| formula | symmetry | system | method | remark | result |
|---|---|---|---|---|---|
| AlBP2 | C2/m | (100) surface, 17.6 Å film | PBE+D3 | - | density of states N(E) averaged over approximately EF ± 0.2 eV 0.160 states/eV per atom |
| chalcopyrite InLiTe₂ | - | neutral In vacancy defect, simulation box of 32 atoms | LDA | doubtful: the moment doesn't fit the electron count, so bands are partly filled on this k-mesh | cell spin magnetic moment 0.747 μ_B; largest single-site spin moment (m_max) 0.072 μ_B |
| bcc Ta | - | substitutional Fe impurity, 1-in-32 replacement | PET-OMat-S (machine-learned potential) | - | ΔE_sub 0.01 eV |
| orthorhombic La₃Sc | Imm2 | (100) slab, film thickness 5.4 Å | optB88-vdW | - | density of states N(E) averaged over approximately EF ± 0.2 eV 1.750 states/eV per atom |
| NaLi3S2 | Fd-3m | neutral F interstitial, 24-atom cell, from the pure elements | r²SCAN | - | energy of formation -1.86 eV |
| hexagonal BNi₄Y | P6/mmm | substitutional Sc impurity at the Y site (18-fold site), Sc doping level: 16.7% | PBEsol | - | density of states N(E) averaged over approximately EF ± 0.4 eV 0.567 states/eV per atom |
| YCo2B2 | I4/mmm | (101) surface, 6.6 Å film | r²SCAN | - | vacuum work function 4.87 eV |
| orthorhombic ordered W₀.₅Mo₀.₅Pt | Pmm2 | - | PBEsol | - | bulk modulus 314 GPa |
| face-centered cubic Pt | - | - | PBE | doubtful | density of states N(E) averaged over approximately EF ± 0.4 eV 1.480 states/eV per atom |
| tetragonal CoFe₂Mn | P4mm | - | PBE | - | density of states N(E) averaged over approximately EF ± 0.2 eV 0.713 states/eV per atom; average electron speed at the Fermi level 2.263 10⁵ m/s; degree of spin polarisation around EF 55.43 %; largest single-site spin moment (m_max) 2.644 μ_B |
| B1 MnO | - | (001) slab, film thickness 8.7 Å | vdW-DF-C09 | not the ground state | vacuum work function 3.10 eV |
| B1 HNa | - | (001) slab, film thickness 16.8 Å | WC | doubtful: it includes the strain energy of another functional's geometry | surface energy γ 0.22 J/m2 |